When gaseous GeH2(NCMe) (name: (acetonitrile)dihydridogermanium) is calculated with G0W0@ωB97X-D3(BJ)//ωB97X-D3(BJ) (remark: not checked against measurements), the ionisation energy of occupied level 8, counted from the highest, degenerate levels grouped is 26.0 eV and the ionisation energy of occupied level 9, counted from the highest, degenerate levels grouped is 30.0 eV.
We ran G0W0@ωB97X-D3(BJ)//ωB97X-D3(BJ) on gaseous Sn(tBu)(NMe2) (name: (tert-butyl)(dimethylamido)tin) (remark: not checked against measurements) and found that its ionisation energy of occupied level 8, counted from the highest, degenerate levels grouped is 14.6 eV, its ionisation energy of occupied level 9, counted from the highest, degenerate levels grouped is 14.9 eV, its ionisation energy of occupied level 10, counted from the highest, degenerate levels grouped is 15.1 eV, its ionisation energy of occupied level 11, counted from the highest, degenerate levels grouped is 15.3 eV, its ionisation energy of occupied level 12, counted from the highest, degenerate levels grouped is 16.4 eV and its ionisation energy of occupied level 13, counted from the highest, degenerate levels grouped is 17.8 eV.
We ran G0W0@ωB97X-D3(BJ)//ωB97X-D3(BJ) on gaseous SbCl2(NEt2) (name: dichloro(diethylamido)antimony) (remark: not checked against measurements) and found that its ionisation energy of occupied level 8, counted from the highest, degenerate levels grouped is 13.2 eV, its ionisation energy of occupied level 9, counted from the highest, degenerate levels grouped is 13.3 eV, its ionisation energy of occupied level 10, counted from the highest, degenerate levels grouped is 13.8 eV, its ionisation energy of occupied level 11, counted from the highest, degenerate levels grouped is 14.5 eV, its ionisation energy of occupied level 12, counted from the highest, degenerate levels grouped is 14.6 eV and its ionisation energy of occupied level 13, counted from the highest, degenerate levels grouped is 14.9 eV.
We ran G0W0@ωB97X-D3(BJ)//ωB97X-D3(BJ) on gaseous SnH2(thf) (name: dihydrido(tetrahydrofuran)tin) (remark: not checked against measurements) and found that its ionisation energy of occupied level 8, counted from the highest, degenerate levels grouped is 14.8 eV, its ionisation energy of occupied level 9, counted from the highest, degenerate levels grouped is 15.4 eV, its ionisation energy of occupied level 10, counted from the highest, degenerate levels grouped is 16.4 eV, its ionisation energy of occupied level 11, counted from the highest, degenerate levels grouped is 17.7 eV, its ionisation energy of occupied level 12, counted from the highest, degenerate levels grouped is 17.9 eV and its ionisation energy of occupied level 13, counted from the highest, degenerate levels grouped is 20.4 eV.
We ran G0W0@ωB97X-D3(BJ)//ωB97X-D3(BJ) on gaseous SbH2(OEt) (name: ethoxodihydridoantimony) (remark: not checked against measurements) and found that its ionisation energy of occupied level 8, counted from the highest, degenerate levels grouped is 15.5 eV, its ionisation energy of occupied level 9, counted from the highest, degenerate levels grouped is 16.1 eV, its ionisation energy of occupied level 10, counted from the highest, degenerate levels grouped is 18.7 eV, its ionisation energy of occupied level 11, counted from the highest, degenerate levels grouped is 20.2 eV, its ionisation energy of occupied level 12, counted from the highest, degenerate levels grouped is 24.0 eV and its ionisation energy of occupied level 13, counted from the highest, degenerate levels grouped is 30.3 eV.
When gaseous TeMe(SH) (name: methyl(sulfanyl)tellurium) is calculated with G0W0@ωB97X-D3(BJ)//ωB97X-D3(BJ) (remark: not checked against measurements), the ionisation energy of occupied level 8, counted from the highest, degenerate levels grouped is 22.6 eV and the ionisation energy of occupied level 9, counted from the highest, degenerate levels grouped is 23.4 eV.
When gaseous SnMe3(NEt2) (name: (diethylamido)trimethyltin) is calculated with G0W0@ωB97X-D3(BJ)//ωB97X-D3(BJ) (remark: not checked against measurements), the ionisation energy of occupied level 8, counted from the highest, degenerate levels grouped is 13.8 eV, the ionisation energy of occupied level 9, counted from the highest, degenerate levels grouped is 14.1 eV, the ionisation energy of occupied level 10, counted from the highest, degenerate levels grouped is 14.7 eV, the ionisation energy of occupied level 11, counted from the highest, degenerate levels grouped is 15.4 eV, the ionisation energy of occupied level 12, counted from the highest, degenerate levels grouped is 15.6 eV and the ionisation energy of occupied level 13, counted from the highest, degenerate levels grouped is 16.1 eV.
We ran G0W0@ωB97X-D3(BJ)//ωB97X-D3(BJ) on gaseous SbO2(OH) (name: hydroxodioxoantimony) (remark: not checked against measurements) and found that its ionisation energy of occupied level 8, counted from the highest, degenerate levels grouped is 19.4 eV, its ionisation energy of occupied level 9, counted from the highest, degenerate levels grouped is 29.1 eV and its ionisation energy of occupied level 10, counted from the highest, degenerate levels grouped is 32.4 eV.
When gaseous Zn(OH)(acac) (name: (acetylacetonato)(hydroxo)zinc) is calculated with G0W0@ωB97X-D3(BJ)//ωB97X-D3(BJ) (remark: not checked against measurements), the ionisation energy of occupied level 8, counted from the highest, degenerate levels grouped is 13.8 eV, the ionisation energy of occupied level 9, counted from the highest, degenerate levels grouped is 14.1 eV, the ionisation energy of occupied level 10, counted from the highest, degenerate levels grouped is 14.6 eV, the ionisation energy of occupied level 11, counted from the highest, degenerate levels grouped is 14.7 eV, the ionisation energy of occupied level 12, counted from the highest, degenerate levels grouped is 15.2 eV and the ionisation energy of occupied level 13, counted from the highest, degenerate levels grouped is 15.6 eV.
When gaseous GaCl(NMe2)2 (name: chlorobis(dimethylamido)gallium) is calculated with G0W0@ωB97X-D3(BJ)//ωB97X-D3(BJ) (remark: not checked against measurements), the ionisation energy of occupied level 8, counted from the highest, degenerate levels grouped is 13.9 eV, the ionisation energy of occupied level 9, counted from the highest, degenerate levels grouped is 15.2 eV, the ionisation energy of occupied level 10, counted from the highest, degenerate levels grouped is 15.5 eV, the ionisation energy of occupied level 11, counted from the highest, degenerate levels grouped is 15.9 eV, the ionisation energy of occupied level 12, counted from the highest, degenerate levels grouped is 16.8 eV and the ionisation energy of occupied level 13, counted from the highest, degenerate levels grouped is 20.2 eV.
We ran G0W0@ωB97X-D3(BJ)//ωB97X-D3(BJ) on gaseous AlCl2(OSiMe3) (name: dichloro(trimethylsiloxo)aluminium) (remark: not checked against measurements) and found that its ionisation energy of occupied level 8, counted from the highest, degenerate levels grouped is 13.7 eV, its ionisation energy of occupied level 9, counted from the highest, degenerate levels grouped is 13.7 eV, its ionisation energy of occupied level 10, counted from the highest, degenerate levels grouped is 14.2 eV, its ionisation energy of occupied level 11, counted from the highest, degenerate levels grouped is 14.7 eV, its ionisation energy of occupied level 12, counted from the highest, degenerate levels grouped is 15.2 eV and its ionisation energy of occupied level 13, counted from the highest, degenerate levels grouped is 17.4 eV.
We ran G0W0@ωB97X-D3(BJ)//ωB97X-D3(BJ) on gaseous SbCl2Br (name: bromodichloroantimony) (remark: not checked against measurements) and found that its ionisation energy of occupied level 8, counted from the highest, degenerate levels grouped is 18.4 eV, its ionisation energy of occupied level 9, counted from the highest, degenerate levels grouped is 24.4 eV, its ionisation energy of occupied level 10, counted from the highest, degenerate levels grouped is 25.1 eV and its ionisation energy of occupied level 11, counted from the highest, degenerate levels grouped is 25.9 eV.
We ran G0W0@ωB97X-D3(BJ)//ωB97X-D3(BJ) on gaseous GaCl2(OCH2CF3) (name: dichloro(2,2,2-trifluoroethoxo)gallium) (remark: not checked against measurements) and found that its ionisation energy of occupied level 8, counted from the highest, degenerate levels grouped is 15.4 eV, its ionisation energy of occupied level 9, counted from the highest, degenerate levels grouped is 16.0 eV, its ionisation energy of occupied level 10, counted from the highest, degenerate levels grouped is 16.1 eV, its ionisation energy of occupied level 11, counted from the highest, degenerate levels grouped is 16.5 eV, its ionisation energy of occupied level 12, counted from the highest, degenerate levels grouped is 16.8 eV and its ionisation energy of occupied level 13, counted from the highest, degenerate levels grouped is 17.3 eV.
When gaseous GaMe2(OSiH3) (name: dimethyl(siloxo)gallium) is calculated with G0W0@ωB97X-D3(BJ)//ωB97X-D3(BJ) (remark: not checked against measurements), the ionisation energy of occupied level 8, counted from the highest, degenerate levels grouped is 15.1 eV, the ionisation energy of occupied level 9, counted from the highest, degenerate levels grouped is 17.7 eV, the ionisation energy of occupied level 10, counted from the highest, degenerate levels grouped is 22.2 eV, the ionisation energy of occupied level 11, counted from the highest, degenerate levels grouped is 22.3 eV, the ionisation energy of occupied level 12, counted from the highest, degenerate levels grouped is 26.1 eV and the ionisation energy of occupied level 13, counted from the highest, degenerate levels grouped is 29.5 eV.
We ran G0W0@ωB97X-D3(BJ)//ωB97X-D3(BJ) on gaseous GaBr3(CO) (name: tribromo(carbonyl)gallium) (remark: not checked against measurements) and found that its ionisation energy of occupied level 8, counted from the highest, degenerate levels grouped is 21.2 eV, its ionisation energy of occupied level 9, counted from the highest, degenerate levels grouped is 23.9 eV, its ionisation energy of occupied level 10, counted from the highest, degenerate levels grouped is 24.5 eV, its ionisation energy of occupied level 11, counted from the highest, degenerate levels grouped is 27.8 eV, its ionisation energy of occupied level 12, counted from the highest, degenerate levels grouped is 27.8 eV and its ionisation energy of occupied level 13, counted from the highest, degenerate levels grouped is 37.6 eV.
We ran G0W0@ωB97X-D3(BJ)//ωB97X-D3(BJ) on gaseous AlCl2(OiPr) (name: dichloro(isopropoxo)aluminium) (remark: not checked against measurements) and found that its ionisation energy of occupied level 8, counted from the highest, degenerate levels grouped is 13.7 eV, its ionisation energy of occupied level 9, counted from the highest, degenerate levels grouped is 14.1 eV, its ionisation energy of occupied level 10, counted from the highest, degenerate levels grouped is 14.2 eV, its ionisation energy of occupied level 11, counted from the highest, degenerate levels grouped is 15.0 eV, its ionisation energy of occupied level 12, counted from the highest, degenerate levels grouped is 15.3 eV and its ionisation energy of occupied level 13, counted from the highest, degenerate levels grouped is 16.2 eV.
When gaseous Sr(O2CH)2 (name: bis(formato)strontium) is calculated with G0W0@ωB97X-D3(BJ)//ωB97X-D3(BJ) (remark: not checked against measurements), the ionisation energy of occupied level 8, counted from the highest, degenerate levels grouped is 30.1 eV and the ionisation energy of occupied level 9, counted from the highest, degenerate levels grouped is 33.0 eV.
When gaseous AlF2(NH2) (name: amidodifluoroaluminium) is calculated with G0W0@ωB97X-D3(BJ)//ωB97X-D3(BJ) (remark: not checked against measurements), the ionisation energy of occupied level 8, counted from the highest, degenerate levels grouped is 17.4 eV, the ionisation energy of occupied level 9, counted from the highest, degenerate levels grouped is 27.0 eV and the ionisation energy of occupied level 10, counted from the highest, degenerate levels grouped is 36.5 eV.
When gaseous ZnCl(OPh) (name: chloro(phenoxo)zinc) is calculated with G0W0@ωB97X-D3(BJ)//ωB97X-D3(BJ) (remark: not checked against measurements), the ionisation energy of occupied level 8, counted from the highest, degenerate levels grouped is 13.5 eV, the ionisation energy of occupied level 9, counted from the highest, degenerate levels grouped is 13.7 eV, the ionisation energy of occupied level 10, counted from the highest, degenerate levels grouped is 14.6 eV, the ionisation energy of occupied level 11, counted from the highest, degenerate levels grouped is 14.8 eV, the ionisation energy of occupied level 12, counted from the highest, degenerate levels grouped is 15.6 eV and the ionisation energy of occupied level 13, counted from the highest, degenerate levels grouped is 16.0 eV.
When gaseous SnH2(NH2)2 (name: diamidodihydridotin) is calculated with G0W0@ωB97X-D3(BJ)//ωB97X-D3(BJ) (remark: not checked against measurements), the ionisation energy of occupied level 8, counted from the highest, degenerate levels grouped is 26.1 eV.
We ran G0W0@ωB97X-D3(BJ)//ωB97X-D3(BJ) on gaseous Sn(dmamp)2 (name: bis(1-dimethylamino-2-methyl-2-propoxo)tin) (remark: not checked against measurements) and found that its ionisation energy of occupied level 8, counted from the highest, degenerate levels grouped is 12.5 eV, its ionisation energy of occupied level 9, counted from the highest, degenerate levels grouped is 13.2 eV, its ionisation energy of occupied level 10, counted from the highest, degenerate levels grouped is 13.5 eV, its ionisation energy of occupied level 11, counted from the highest, degenerate levels grouped is 13.8 eV, its ionisation energy of occupied level 12, counted from the highest, degenerate levels grouped is 14.2 eV and its ionisation energy of occupied level 13, counted from the highest, degenerate levels grouped is 14.5 eV.